{"compound": "HfO2", "space_group": "Pca21", "system": "interstitial H next to interstitial O, charge -1, at a 3-fold site of O, C1 symmetry, local vibrational mode: the 3rd highest of 3, a bend or wag of H across its bond to O", "method": "DFT (r2SCAN)", "harmonic frequency ω [1/cm]": 912, "harmonic vibrational frequency with ¹⁸O substituted for ¹⁶O at the defect O atom [1/cm]": 910}
{"compound": "hydroxylated bixbyite In2O3(111) surface with 3.4 bridging OH groups per nm²", "system": "O atom (in C2H3O2; bonded to C, and to In of the surface; accepting an H bond from O) of reacted acetic acid (split into C2H3O2 (on In) and H (on O)), surface coverage 0.56 nm⁻²", "method": "r2SCAN ΔSCF on r2SCAN+rVV10 geometries", "remark": "other products may be lower", "O 1s BE (vs. E_vac of the adsorbate-free surface, one-point calibration to experiment) [eV]": 536.38, "O 1s core-level shift with respect to the substrate line [eV]": 2.51, "initial-state contribution to the O 1s core-level shift relative to the substrate peak [eV]": 1.28, "relaxation contribution to the O 1s chemical shift with respect to the substrate peak [eV]": 1.23}
{"compound": "Si(001) with an overlayer of HfO2", "system": "Si atom (bonded to 1 F at 1.61 Å and 3 Si at 2.34 to 2.40 Å; bonded to the added F; 0.7 Å into the Si from the interface) at a Si dangling bond (backed by three Si) with added F (charge 0; 0.1 Å into the amorphous HfO2 from the interface) in a stack", "method": "r2SCAN ΔSCF on HSE06 geometries", "remark": "atoms' shifts narrowly missed their lab check; one small model of the interface; the frozen core made Si's shifts 12% too large in test molecules", "BE(Si 2p) − mean BE(Si 2p inside defect-free Si) [eV]": 1.09}
{"compound": "clean Cu2O(111) surface", "system": "C atom (in C2H5; bonded to 3 H and C) of reacted AlEt3 (split into C4H10Al (on Cu and O) and C2H5O (with O from the slab, with no bond to the surface)), surface coverage 0.81 nm⁻²", "method": "PBEsol ΔSCF on r2SCAN+rVV10 geometries", "remark": "not checked against measurements; another termination may be more stable; the surface is metastable, as it has a lower form; other products may be lower", "carbon 1s core-electron binding energy shift (ΔCEBE) relative to the C site bonded to 3 H and one C in gaseous Al(C2H5)3 [eV]": -0.41}
{"compound": "rutile SnO2", "space_group": "#136", "system": "complex of a N-for-O substitution and an In-for-Sn substitution, charge +4, C1 symmetry, local vibrational mode: the highest of 4, mainly a stretch of O-N", "method": "DFT (r2SCAN)", "proportion of the vibrational mode's kinetic energy localised on the nitrogen of the defect": 0.52, "normalized kinetic energy distribution (KED) weight in the mode for a neighboring O atom 1.26 Å away from the defect's N": 0.37, "normalized kinetic energy distribution (KED) weight in the mode for a neighboring O atom 1.28 Å away from the defect's N": 0.11, "angle between the c axis and the displacement of the defect N atom [deg]": 55}
{"compound": "diffusion of the pair of substitutional Mn and a vacancy on Ru sites along the Σ5 (310)[001] symmetric tilt grain boundary in CsCl-type RuAl", "method": "DFT-PBEsol", "remark": "not checked against measurements", "barrier height for diffusive migration along [001] [eV]": 1.20}
{"compound": "HfZrO4", "space_group": "#7", "system": "complex of a W-for-Hf substitution and a Sr-for-Hf substitution, polar orthorhombic phase, Hf and Zr in alternate (001) planes, charge -2, spin 1, about C1 symmetry, nucleus: Hf with 7 O at 2.04 to 2.25 Å, 3.49 Å from the atom with the most spin", "method": "DD-PBE0 on HSE06 geometries", "remark": "hardly checked against measurements for such a metal; the isotropic part lacks core polarization", "isotropic hyperfine coupling constant of ¹⁷⁷Hf [MHz]": 6.93, "dipolar ¹⁷⁷Hf hyperfine coupling constant T (A∥ = a_iso + 2T) [MHz]": 0.36}
{"compound": "NiSi2", "space_group": "#225", "system": "Rh-for-Ni substitution, element-rich limits at μ_i = μ_i(pure element) or where a vacancy formation energy reaches zero, other compounds neglected", "method": "PBEsol on r2SCAN geometries", "remark": "not checked against measurements", "dissolution energy of Rh from bulk Rh (Ni-rich) [eV]": -0.56, "dissolution energy of Rh from bulk Rh (Si-rich) [eV]": -1.92}
{"compound": "amorphous SiO2 with a free OH density of 1.4 nm⁻²", "system": "etch step (*O)3Si(OH) + H2O(g) + H2O(g) → (*O)2Si(OH)2 + *OH + H2O(g) (H2O breaking the Si-O back bond, with a second H2O as the proton's relay), Si site, reactant r(Si-O) = 1.62, 1.63, 1.65, 1.66 Å, rupture of the 1.66 Å bond, A_cell = 1.45 nm²", "method": "RPBE//r2SCAN+rVV10", "remark": "not checked against measurements; one patch of a glass that a learned potential made; one site of one small amorphous model; the surface is metastable, as it has a lower form", "coadsorption energy E_coads of both reactant molecules (negative = bound) [eV]": -0.48, "energy of the separated products relative to the separated reactants [eV]": -0.97, "relative energy of the adsorbed product state (separated reactants = 0) [eV]": -1.06, "desorption energy of the gas-phase product [eV]": 0.09}
{"compound": "the reaction CH2CHCH2* → CH2CHCH* + H* on Ni-terminated δ-Ni2Si(100) (axes b < a < c) precovered with 11.5 Si per nm²", "system": "1.05 nm² cell", "method": "harmonic transition-state theory on optB88-vdW//rev-vdW-DF2", "remark": "the same calculation in rev-vdW-DF2 missed its lab check on clean surfaces' barriers; the surface itself rearranges; the barrier may be too high, as the path starts above the reactants' lowest state", "log10 k_f(200 °C) in s⁻¹": -1.0, "log10 k_f(300 °C) in s⁻¹": 1.6, "log10 k_f(400 °C) in s⁻¹": 3.4}
{"compound": "H/Ge(111) at a coverage of one H on every top-layer Ge atom", "system": "etch step (*Ge)Si(OH)3 + HF(g) → *GeH + SiF(OH)3(g) (HF breaking the last Si-Ge back bond), computational cell spanning 1.25 nm² in the surface plane", "method": "HSE06-D3(BJ)//r2SCAN+rVV10", "remark": "its k-points omit Γ, so the gap may be too wide", "E_LUMO of the reacted slab (E_vac = 0, any gas product removed) [eV]": -3.05}
{"compound": "CO adsorbed on the Rh(100) surface", "method": "RPBE//rev-vdW-DF2", "remark": "the same calculation in rev-vdW-DF2 missed its lab check on binding energies", "harmonic ΔG_ads at 200 °C, 10 Pa [eV]": -0.51, "harmonic ΔG_ads at 300 °C, 10 Pa [eV]": -0.28, "harmonic ΔG_ads at 400 °C, 10 Pa [eV]": -0.05}
{"compound": "pristine Ru(0001)", "system": "band of the symmetric Ru-Ti stretch of Ti bonded to two Cl and four Ru (mixed with the symmetric Ti-Cl stretch of Cl bonded to Ru and Ti; one mode per cell) at the reacting site after the step TiCl3* → TiCl2* + Cl* (earlier: TiCl4 dissociates at its bond to Cl), cell covering 1.0 square nanometres", "method": "r2SCAN+rVV10", "remark": "not checked against measurements; the product may have lower forms", "surface-normal component of the infrared intensity per cell [km/mol]": 12}
{"compound": "CaMgSi2O6 glass", "system": "one H2O molecule, lowest-energy interstitial site of one cell, centre 2.16 Å from the nearest pristine host atom, shortest contact with the host H···O 1.51 Å", "method": "rev-vdW-DF2 on r2SCAN+rVV10 geometries", "remark": "not checked against measurements; a learned potential made the glass; bonds of the glass change; for the intact gas, which may also react with the glass", "solution energy E_sol (gas-phase reference, negative = bound) [eV]": -0.85}
{"compound": "amorphous In-Ga-Zn oxide (In:Ga:Zn = 2:1:2)", "system": "O atom (bonded to 1 In, 1 Ga and 1 Zn; 3.72 Å from the defect) at an O vacancy holding two H (charge +2; as one H on metal and a hydroxyl; the missing O was bonded to 2 In and 1 Zn; nearest metals In at 1.8 Å, Zn at 2.5 Å, Zn at 2.7 Å, In at 2.8 Å and Zn at 3.2 Å)", "method": "HSE06 on r2SCAN geometries", "remark": "such values missed their lab check; a learned potential made the glass; the structure isn't a minimum in HSE06; includes a lasting rearrangement of the glass", "¹⁷O C_Q [MHz]": 5.91}
{"compound": "aqueous oxidation of the Ge-H bond of GeH2(GeH3)-H (a cluster model of germanium) by peracetic acid with HF", "system": "one-step oxidation by 1 molar preassociated etchant with 3 added explicit waters", "method": "ωB97M-V/C-PCM//B3LYP-D4", "remark": "this method missed its lab check; the change with temperature is unreliable; B3LYP-D4 and ωB97M-V disagree, so the saddle may be misplaced; probably too high, as this functional overestimates saddles with a long O-O bond; ωB97M-V's barriers for Ge and SiGe are far above those from measured etch rates", "log10 of the per-bond transition state theory rate in s⁻¹ at 80 °C with 1 M preformed etchant complex": -9.7}
{"compound": "hydroxylated α-Al2O3(0001) (15.3 bridging OH/nm²)", "system": "ordered monolayer of the aminosilane C16H34F3NSi (O-H* + R-SiMe2(NMe2) → O-SiMe2R* + HNMe2, R = 12,12,12-trifluorododecyl)", "method": "rev-vdW-DF2", "remark": "not checked against measurements; a small difference, which magnifies errors", "reaction energy per additional molecule as coverage goes from 2.04 to 2.56 nm⁻² (negative if favourable) [eV]": -1.2, "reaction energy per additional molecule as coverage goes from 2.56 to 3.41 nm⁻² (negative if favourable) [eV]": 2.5}
{"compound": "tetragonal perovskite BaTiO3", "system": "Se-for-O substitution, at the 1b Wyckoff position with 2 Ti nearest neighbours, average distance 2.05 Å", "method": "DFT (r2SCAN)", "remark": "the perfect host is probably unstable at 0 K", "closest selenium–oxygen distance, charge state +4 [Å]": 1.79, "distance of the Se atom from the lattice site, charge +4 [Å]": 0.92, "closest selenium–oxygen distance, charge state +2 [Å]": 1.88, "distance of the Se atom from the lattice site, charge +2 [Å]": 0.19}
{"compound": "wurtzite GaN with Li on 16.7% of the cation sites and Ta on 16.7% of the cation sites", "system": "stress-free, one quasi-random Ga32Li8Ta8N48 cell", "method": "DFT-PBEsol", "remark": "not checked against measurements; the gap is narrow, which makes responses unsure", "v_L along c at constant D [km s⁻¹]": 5.29}
{"compound": "the gas-phase ligand exchange Rh(EtCp)(chd) + Al(CH3)3 → Rh(CH3)(chd) + Al(EtCp)(CH3)2", "system": "chd: 1,3-cyclohexadiene", "method": "transition-state theory with Eckart tunneling on ωB97M-V//ωB97X-D3(BJ)", "remark": "not checked against measurements; in ωB97M-V at 300 °C it's limited by the products' separation, so only an upper bound", "decadic logarithm of the fraction of reactive collisions in the infinite-pressure limit at 100 °C": -24.7, "decadic logarithm of the fraction of reactive collisions in the infinite-pressure limit at 200 °C": -19.1, "decadic logarithm of the fraction of reactive collisions in the infinite-pressure limit at 300 °C": -15.5, "decadic logarithm of the fraction of reactive collisions in the infinite-pressure limit at 400 °C": -12.9}
{"compound": "cubic GaP", "system": "Nb-for-Ga substitution, charge +1, spin 1/2, about D2d symmetry, nucleus: Ga with 4 P at 2.35 to 2.41 Å, 3.88 Å from the atom with the most spin, mean of 4 alike", "method": "hybrid DFT (HSE06)", "remark": "the isotropic part lacks core polarization", "gallium-69 hyperfine parameter along the principal axis of weakest coupling [MHz]": 2.54, "⁶⁹Ga principal hyperfine coupling constant (second largest in magnitude) [MHz]": 4.87, "⁶⁹Ga A-tensor eigenvalue of largest magnitude [MHz]": 4.94}
{"compound": "entrance-channel complex of the gas-phase Hf(CH3O)I3 + CH3OH → Hf(CH3O)2I2 + HI protolysis", "system": "singlet state", "method": "PBE0-D3(BJ)//ωB97X-D3(BJ)", "remark": "not checked against measurements", "enthalpy at 298 K with respect to the infinitely separated reactants [kJ mol⁻¹]": -79.6}
{"compound": "beta-Ga2O3", "system": "complex of a Zn-for-Ga substitution and a Ti-for-Ga substitution, ground-state configuration in each charge state", "method": "hybrid DFT (HSE06)", "remark": "not checked against measurements", "ΔE_f (q = 0) at a hydrostatic volume change ΔV/V_0 = -1.5% [meV]": 80, "ΔE_f (q = 0) at a hydrostatic volume change ΔV/V_0 = +1.5% [meV]": -80, "formation energy at -2% (001) biaxial strain relative to the unstrained crystal, q = 0 [meV]": 143, "formation energy at +2% (001) biaxial strain relative to the unstrained crystal, q = 0 [meV]": -158, "ΔE_f (q = 0) at -1% strain under uniaxial stress along [100] [meV]": 16, "ΔE_f (q = 0) at +1% strain under uniaxial stress along [100] [meV]": -16}
{"compound": "RhSi", "space_group": "#62", "system": "interstitial Ar atom, Ar kicks one Si atom off its site and occupies it, Ar pressure of 1 bar, assuming no compound formation", "method": "PBEsol on rescaled r2SCAN geometries", "remark": "not checked against measurements; the small cell strains the interstitial, raising its energy", "common logarithm of the equilibrium Ar-to-host atom ratio in solid solution at 100 °C": -129.5, "common logarithm of the equilibrium Ar-to-host atom ratio in solid solution at 400 °C": -75.0, "common logarithm of the equilibrium Ar-to-host atom ratio in solid solution at 800 °C": -49.7}
{"compound": "rutile GeO2 (P42/mnm) with a 4.17% Ta fraction on the Ge sublattice (1.5×10²¹ cm⁻³)", "system": "neutral dopants in a periodic supercell, undoped r2SCAN lattice parameters, without SOC", "method": "HSE06 on r2SCAN geometries", "remark": "not checked against measurements", "mean energy of the 2nd-lowest spin-majority Ta d-like level in the CB above the VB edge [eV]": 6.48, "lower edge of the second-lowest majority-spin Ta d resonance in the conduction band relative to the valence band maximum [eV]": 6.42, "top of the second-lowest majority-spin Ta d level in the conduction band above the valence band edge [eV]": 6.52, "occupation of the second-lowest majority-spin Ta d level in the CB [%]": 0.0, "fraction of the second-lowest majority-spin Ta d conduction-band state localized on Ta [%]": 76}
{"compound": "amorphous In-Ga-Zn oxide (In:Ga:Zn = 1:4:1)", "system": "In atom (with a share of the trapped electrons; neighbours O at 2.25, 2.26, 2.28 and 2.28 Å; nearest metal Ga at 2.93 Å; 4.62 Å from the defect) at interstitial H (charge -1; as a hydroxyl; nearest metals Ga at 2.4 Å, In at 2.7 Å, Ga at 3.0 Å, Ga at 3.3 Å and Ga at 3.4 Å)", "method": "HSE06 on r2SCAN geometries", "remark": "such values missed their lab check, which had only other elements; a learned potential made the glass; metals trap two of the electrons, and in HSE06 such forms are almost never as stable as charge +1; includes a lasting rearrangement of the glass; the sign means little, as η is near 1", "¹¹⁵In C_Q [MHz]": -189, "electric-field-gradient (EFG) asymmetry η": 0.97}
{"compound": "InGaZnO4 glass", "system": "reaction Zn-O + NH3 → Zn-NH2 + H-O of one molecule with one Zn-O bond, for the bond with the lowest-energy transition state found", "method": "r2SCAN on r2SCAN+rVV10 geometries", "remark": "barely checked against measurements; a learned potential made the glass; probably about 0.2 eV too low, to judge by coupled cluster on molecules; the search is unsure in glasses with a metal; the molecule may have easier ways to react; the attacked bond doesn't fully break; a higher saddle may lie on the way; includes the molecule's move from another atom, where it may react more easily", "E_TS − E(lowest state of the molecule beside the bond) [eV]": 0.65}
{"compound": "Fe solute at the Σ5(310)[001] STGB in fcc Cu", "system": "A = 0.81 nm² per solute", "method": "DFT (r2SCAN)", "remark": "not checked against measurements", "free-surface segregation energy, ΔE_seg^FS, relative to substitutional solute in bulk Cu, with the solute where cleavage leaves it (negative = segregation favored) [eV]": 0.17}
{"compound": "H_i near the a-Y2O3/a-SiO2 interface", "system": "host a-SiO2, depth from interface 1: 3.9 Å, bonded neighbors: 1 O at q = +1, 1 Si at q = -1, Fermi level: VBM of a-Y2O3, reservoir: H2 molecules", "method": "hybrid DFT (HSE06)", "remark": "one site in one model; not checked against measurements", "defect formation energy in charge state +1 [eV]": -1.55, "defect formation energy in charge state 0 [eV]": 2.28}
{"compound": "ZrSiO4", "space_group": "#141", "system": "complex of a N-for-O substitution and an Al-for-Si substitution, charge +3, spin 1/2, about C1 symmetry, nucleus: Zr with 8 O at 2.08 to 2.65 Å, 3.44 Å from the atom with the most spin", "method": "hybrid DFT (HSE06)", "remark": "the isotropic part lacks core polarization", "axial hyperfine parameter b of ⁹¹Zr (defined by A∥ = a + 2b) [MHz]": -1.65}
{"compound": "wurtzite GaN", "system": "complex of a Mg-for-Ga substitution and a Li-for-Ga substitution, spin-polarized, total moment 2 μB at charge state -1 and 1 μB at charge state -2", "method": "DFT (r2SCAN)", "remark": "the pair isn't bound at some charges; such values missed their lab check", "FWHM at 0 K of the luminescence from electron capture by a centre of charge -1 [eV]": 0.32, "FWHM at 0 K of the luminescence from hole capture by a centre of charge -2 [eV]": 0.28}
{"compound": "NbN", "space_group": "P-6m2", "system": "dissolved Ga, rich limits set by the pure elements or spontaneous vacancies, ignoring other compounds", "method": "optB86b-vdW on r2SCAN geometries", "remark": "not checked against measurements", "equilibrium interstitial diffusion activation energy Q in the Nb-rich limit, measured from its lowest-energy site [eV]": 7.63, "equilibrium interstitial diffusion activation energy Q in the N-rich limit, measured from its lowest-energy site [eV]": 10.30}